Calculated properties

Crystal & Space group & Case & Functional & Ionization potential [eV] & experiment \\
\hline
rh-diindium trioxide & - & (0001) facet, film thickness 7.4 Å & PBE & 6.62 & In2O3 (Ia-3): ionisation energy 8.15 eV \\
ordered Hf0.5Zr0.5O2 & I41/a, no. 88 & (110) facet, film thickness 3.6 Å & WC & 6.07 & - \\
ordered HgSe0.5Te0.5 & R3m, no. 160 & (11-20) facet, film thickness 9.1 Å & RPBE & 4.96 & - \\
LiGaAsI & R3m, no. 160 & (11-20) facet, film thickness 8.3 Å & PBE & 5.09 & - \\
InP (indium monophosphide) & - & (110) film, t ≈ 10 Å, outermost P atoms replaced with Sb & HSE06@PBE & 4.55 & - \\
Al2GaAs3 & Imm2, no. 44 & (010) facet, film thickness 6.1 Å & SCAN & 5.42 & - \\
tetradymite-type Sb2SeTe2 & - & sheet, 3-layer-thick film & LDA & 4.74 & - \\
Mg5ZnO6 & C2/m, no. 12 & (100) facet, film thickness 6.3 Å & vdW-DF2 & 5.26 & - \\
GaTe (gallium monotelluride) & - & Sb replacing Te (SbTe) in a sheet, 1 in every 18 substituted & HSE06 & 5.45 & - \\
SiO2 (silicon(IV) oxide) & - & (001) film, t ≈ 7 Å, outermost O atoms replaced with Se & r²SCAN+rVV10 & 6.75 & - \\
rock-salt lead monotelluride & Fm-3m, no. 225 & (001) facet, film thickness 16.1 Å & PBEsol & 4.58 & PbTe (Fm-3m): ionisation energy 5 eV (photoemission threshold) \\
Li2NbBiO6 & R-3, no. 148 & (11-20) facet, film thickness 5.3 Å & PBE & 6.74 & - \\
HfO2 & P-3m1 & sheet, 3 layers & HSE06@PBE & 9.05 & - \\
rock-salt NaCl & - & (110) facet, film thickness 8.1 Å & MS2 & 6.59 & NaCl (Fm-3m): ionisation energy 9 eV \\
SnZrF6 & P2/c, no. 13 & sheet, 2-layer-thick film & rev-vdW-DF2 & 6.56 & - \\
InGaAlAs3 & - & (10-10) film, thickness ≈ 7 Å, indices referred to the ordered cell, P substituted for the outermost As & PBEsol & 5.33 & - \\